Computed values

At the r2SCAN+rVV10 level, the (01-11) facet of Cd$_2$SF$_2$ (P-3m1) shows a specific surface energy of 0.57 J/m2.

At the r2SCAN level, the (112) facet of Ca$_4$LaO$_5$ (I4/m) shows a specific surface energy of 0.74 J/m2.

At the PBE level, the (11-21) facet of ThB$_2$ (P6/mmm) shows a specific surface energy of 1.89 J/m2.

According to r2SCAN+rVV10, the (001) facet of CaBe$_2$N$_2$ (I4/mcm) (another cut) (remark: may be polar) has a specific surface energy of 2.28 J/m2.